{"formula": "MgIn2ZnSn2", "sg": "Ibam", "xc": "LDA", "average DOS within approximately ±0.4 eV of the Fermi level [states/eV per atom]": 0.398}
{"formula": "Mn5P3", "sg": "I4/mcm", "xc": "r²SCAN", "average DOS within approximately ±0.4 eV of the Fermi level [states/eV per atom]": 0.376, "spin polarisation near the Fermi level [%]": -0.05, "VRH shear modulus G [GPa]": 79.18, "E_Hill [GPa]": 199.3, "stiffness matrix element C11 [GPa]": 285.4, "stiffness matrix element C12 [GPa]": 70.14}
{"formula": "ordered Hf0.25Zr0.75P", "sg": "P-6m2", "case": "P-6m2-ordered, unlike-pair fraction 15%", "xc": "PBEsol", "average DOS within approximately ±0.4 eV of the Fermi level [states/eV per atom]": 0.290, "configurational energy (P-3m1 ordering taken as zero) [meV/atom]": -0.220}
{"formula": "Al2W2O7", "sg": "C2/m", "case": "under 5 GPa", "xc": "PBEsol", "average DOS within approximately ±0.4 eV of the Fermi level [states/eV per atom]": 0.153}
{"formula": "VW2MoSe8", "sg": "Imm2", "xc": "GFN1-xTB (tight binding)", "average DOS within approximately ±0.4 eV of the Fermi level [states/eV per atom]": 0.576}
{"formula": "C4H10Br2AuN10", "sg": "P-1", "xc": "rVV10", "average DOS within approximately ±0.4 eV of the Fermi level [states/eV per atom]": 0.104}
{"formula": "BaPbHfNbO6", "sg": "P4/nmm", "xc": "vdW-DF3-opt1", "remark": "doubtful: the average over energy may be far from the value at the Fermi level itself, and can even change the other way", "average DOS within approximately ±0.4 eV of the Fermi level [states/eV per atom]": 0.335}
{"formula": "CoGe2", "sg": "Cmce", "xc": "PBEsol", "average DOS within approximately ±0.4 eV of the Fermi level [states/eV per atom]": 0.443, "VRH shear modulus G [GPa]": 75.77, "E_Hill [GPa]": 194.0, "Poisson's ratio (Voigt–Reuss–Hill average)": 0.280, "aggregate compressional wave velocity V_P [km/s]": 5.547, "v_t (polycrystal) [km/s]": 3.065}
{"formula": "In4Al2N3Sb3", "sg": "P3m1", "case": "under 1 GPa", "xc": "rev-vdW-DF2", "average DOS within approximately ±0.4 eV of the Fermi level [states/eV per atom]": 0.363}
{"formula": "TiV3Mn8", "sg": "P-4m2", "xc": "r²SCAN", "average DOS within approximately ±0.4 eV of the Fermi level [states/eV per atom]": 1.392}
{"formula": "Fe6Cu3PdNi2", "sg": "P4/mmm", "xc": "PBEsol", "average DOS within approximately ±0.4 eV of the Fermi level [states/eV per atom]": 0.816, "spin polarisation near the Fermi level [%]": -48.60, "maximum local spin moment [Bohr magnetons]": 2.713}
{"formula": "Hf2Zr7C6", "sg": "P1", "xc": "r²SCAN", "average DOS within approximately ±0.4 eV of the Fermi level [states/eV per atom]": 0.483}
{"formula": "ZrMo2SnS8", "sg": "P2/m", "case": "under 4 GPa", "xc": "LDA", "average DOS within approximately ±0.4 eV of the Fermi level [states/eV per atom]": 0.339}
{"formula": "PdNi6Au2In3", "sg": "P3m1", "xc": "LDA", "average DOS within approximately ±0.4 eV of the Fermi level [states/eV per atom]": 0.874}
{"formula": "MnCo3Ni12", "sg": "P4/mmm", "xc": "BEEF-vdW", "average DOS within approximately ±0.4 eV of the Fermi level [states/eV per atom]": 1.244, "spin polarisation near the Fermi level [%]": -64.84, "maximum local spin moment [Bohr magnetons]": 3.295}
{"formula": "Ba8InN4", "sg": "R-3m", "xc": "r²SCAN", "remark": "doubtful: the average over energy may be far from the value at the Fermi level itself, and can even change the other way", "average DOS within approximately ±0.4 eV of the Fermi level [states/eV per atom]": 0.495}
{"formula": "Mo10B4AsP", "sg": "I422", "case": "+2% uniaxial strain along [100], other dimensions held", "xc": "LDA", "average DOS within approximately ±0.4 eV of the Fermi level [states/eV per atom]": 0.692}
{"formula": "VTi2Si3C6", "sg": "P3m1", "case": "at 4 GPa", "xc": "r²SCAN", "average DOS within approximately ±0.4 eV of the Fermi level [states/eV per atom]": 0.271}
{"formula": "Sn3Si5C6Ge2", "sg": "P3m1", "xc": "LDA", "average DOS within approximately ±0.4 eV of the Fermi level [states/eV per atom]": 0.147}
{"formula": "Mn7Pd9", "sg": "I4/mmm", "xc": "HISS", "average DOS within approximately ±0.4 eV of the Fermi level [states/eV per atom]": 0.176, "spin polarisation near the Fermi level [%]": 11.88, "maximum local spin moment [Bohr magnetons]": 4.623}
{"formula": "Sn6S5", "sg": "C2/m", "case": "uniaxially strained by +1.6% along [001]", "xc": "HSE06", "average DOS within approximately ±0.4 eV of the Fermi level [states/eV per atom]": 0.227}
{"formula": "WCr2PtC", "sg": "P4/mmm", "case": "(001) biaxial strain, ε = +1%", "xc": "PBEsol", "average DOS within approximately ±0.4 eV of the Fermi level [states/eV per atom]": 0.917, "maximum local spin moment [Bohr magnetons]": 0.828, "strain energy E_s [meV/atom]": 4.610, "average in-plane normal stress (+ tensile, − compressive) [GPa]": 5.915}
{"formula": "Al7Ni5", "sg": "Pmm2", "xc": "HSE12s", "average DOS within approximately ±0.4 eV of the Fermi level [states/eV per atom]": 0.323}
{"formula": "LaCo12B6", "sg": "R-3m", "xc": "LDA", "average DOS within approximately ±0.4 eV of the Fermi level [states/eV per atom]": 0.931, "spin polarisation near the Fermi level [%]": -16.24, "maximum local spin moment [Bohr magnetons]": 0.686, "expt.": "ordered moment 0.84 μB (for Co, 2 K, 18h site, conical structure, neutron diffraction)"}